Computed values

Crystal, Case, Method, Result
formation of Zr(N(CH3)2)Cl3 and SiH3Cl from ZrCl4 and SiH3N(CH3)2 by gas-phase ligand exchange, -, ωB97M-V//ωB97X-D3(BJ), Eckart tunnelling factor κ at 100 °C for the highest TS 1; Eckart tunnelling factor κ at 200 °C for the highest TS 1; Eckart tunnelling factor κ at 300 °C for the highest TS 1; Eckart tunnelling factor κ at 400 °C for the highest TS 1
"Ni(PF3)3 + HI → NiHI(PF3)3 (gas phase, oxidative addition)", -, ωB97M-V//ωB97X-D3(BJ), Eckart tunnelling factor κ at 100 °C for the highest TS 1; Eckart tunnelling factor κ at 200 °C for the highest TS 1; Eckart tunnelling factor κ at 300 °C for the highest TS 1; Eckart tunnelling factor κ at 400 °C for the highest TS 1
Ru(dmbd)(CO)2(g) + H2O(g) → RuH(dmbd)(OH)(CO)2(g) (oxidative addition), "dmbd: 2,3-dimethylbutadiene", ωB97M-V//ωB97X-D3(BJ), Eckart tunnelling factor κ at 100 °C for the highest TS 2.3; Eckart tunnelling factor κ at 200 °C for the highest TS 1.6; Eckart tunnelling factor κ at 300 °C for the highest TS 1.4; Eckart tunnelling factor κ at 400 °C for the highest TS 1.3
the gas-phase protolysis RuCp2 + CH3OH → Ru(CH3O)Cp + CpH, -, ωB97M-V//ωB97X-D3(BJ), Eckart tunnelling factor κ at 100 °C for the highest TS 1; Eckart tunnelling factor κ at 200 °C for the highest TS 1; Eckart tunnelling factor κ at 300 °C for the highest TS 1; Eckart tunnelling factor κ at 400 °C for the highest TS 1
the gas-phase reaction SiCl3(CH2CH2CH3) + Si(OCH3)(OSiH3)3 → Si(OSiH3)3(OSiCl2(CH2CH2CH3)) + CH3Cl, second reactant: a molecular model of a methoxy group; surface modeled: silica, ωB97M-V//ωB97X-D3(BJ), Eckart tunnelling factor κ at 100 °C for the highest TS 1.2; Eckart tunnelling factor κ at 200 °C for the highest TS 1.1; Eckart tunnelling factor κ at 300 °C for the highest TS 1.1; Eckart tunnelling factor κ at 400 °C for the highest TS 1.1
vapor-phase ligand metathesis of NbBr5 with Al(CH3)3 giving Nb(CH3)Br4 and Al(CH3)2Br, -, ωB97M-V//ωB97X-D3(BJ), Eckart tunnelling factor κ at 100 °C for the highest TS 1; Eckart tunnelling factor κ at 200 °C for the highest TS 1; Eckart tunnelling factor κ at 300 °C for the highest TS 1; Eckart tunnelling factor κ at 400 °C for the highest TS 1
the gas-phase ligand exchange TiF4 + Al(CH3)3 → Ti(CH3)F3 + Al(CH3)2F, -, ωB97M-V//ωB97X-D3(BJ), Eckart tunnelling factor κ at 100 °C for the highest TS 1; Eckart tunnelling factor κ at 200 °C for the highest TS 1; Eckart tunnelling factor κ at 300 °C for the highest TS 1; Eckart tunnelling factor κ at 400 °C for the highest TS 1
"MoCl4 + NH3 → MoH(NH2)Cl4 (gas phase, oxidative addition)", -, ωB97M-V//ωB97X-D3(BJ), κ_Eck at 100 °C for the highest TS along the path on the singlet PES 2.3; κ_Eck at 200 °C for the highest TS along the path on the singlet PES 1.7; κ_Eck at 300 °C for the highest TS along the path on the singlet PES 1.4; κ_Eck at 400 °C for the highest TS along the path on the singlet PES 1.3
gas-phase reaction of MoOCl4 with SiH3N(CH3)2 to give MoO(N(CH3)2)Cl3 and SiH3Cl, -, ωB97M-V//ωB97X-D3(BJ), Eckart tunnelling factor κ at 100 °C for the highest TS 1; Eckart tunnelling factor κ at 200 °C for the highest TS 1; Eckart tunnelling factor κ at 300 °C for the highest TS 1; Eckart tunnelling factor κ at 400 °C for the highest TS 1
"RhCl(CO) + CH4 → RhH(CH3)Cl(CO) (gas phase, oxidative addition)", -, ωB97M-V//ωB97X-D3(BJ), κ_Eck at 100 °C for the highest TS along the path on the singlet PES 1.6; κ_Eck at 200 °C for the highest TS along the path on the singlet PES 1.4; κ_Eck at 300 °C for the highest TS along the path on the singlet PES 1.2; κ_Eck at 400 °C for the highest TS along the path on the singlet PES 1.2
abstraction reaction MoOCl3 + H → MoOCl2 + HCl in the gas phase, -, ωB97M-V//ωB97X-D3(BJ), Eckart tunnelling factor κ at 100 °C for the highest TS 2.4; Eckart tunnelling factor κ at 200 °C for the highest TS 1.7; Eckart tunnelling factor κ at 300 °C for the highest TS 1.4; Eckart tunnelling factor κ at 400 °C for the highest TS 1.3
"ScCl3 + SiH4 → Sc(SiH3)Cl2 + HCl (silylation, gas phase)", -, ωB97M-V//ωB97X-D3(BJ), Eckart tunnelling factor κ at 100 °C for the highest TS 1; Eckart tunnelling factor κ at 200 °C for the highest TS 1; Eckart tunnelling factor κ at 300 °C for the highest TS 1; Eckart tunnelling factor κ at 400 °C for the highest TS 1
gas-phase reaction HfCp2Cl2 + B(OH)(OSiH3)2 → Hf(OB(OSiH3)2)CpCl2 + CpH, second reactant: a molecular model of boron's hydroxyl; surface modeled: silica, ωB97M-V//ωB97X-D3(BJ), Eckart tunnelling factor κ at 100 °C for the highest TS 3; Eckart tunnelling factor κ at 200 °C for the highest TS 1.9; Eckart tunnelling factor κ at 300 °C for the highest TS 1.5; Eckart tunnelling factor κ at 400 °C for the highest TS 1.4
gas-phase abstraction Rh(C2H4)2(acac) + H → Rh(CH3C(O)CHC(CH2)O)(C2H4)2 + H2, acac: acetylacetonate, ωB97M-V//ωB97X-D3(BJ), Eckart tunnelling factor κ at 100 °C for the highest TS 4.6; Eckart tunnelling factor κ at 200 °C for the highest TS 2.5; Eckart tunnelling factor κ at 300 °C for the highest TS 1.9; Eckart tunnelling factor κ at 400 °C for the highest TS 1.6
gas-phase oxygen transfer Ir(acac)(CO)2 + N2O → IrO(acac)(CO)2 + N2, acac: acetylacetonate, ωB97M-V//ωB97X-D3(BJ), Eckart tunnelling factor κ at 100 °C for the highest TS 1.4; Eckart tunnelling factor κ at 200 °C for the highest TS 1.2; Eckart tunnelling factor κ at 300 °C for the highest TS 1.2; Eckart tunnelling factor κ at 400 °C for the highest TS 1.1
the gas-phase ligand exchange MoF5 + SiH2Cl2 → MoClF4 + SiH2ClF, -, ωB97M-V//ωB97X-D3(BJ), Eckart tunnelling factor κ at 100 °C for the highest TS 1; Eckart tunnelling factor κ at 200 °C for the highest TS 1; Eckart tunnelling factor κ at 300 °C for the highest TS 1; Eckart tunnelling factor κ at 400 °C for the highest TS 1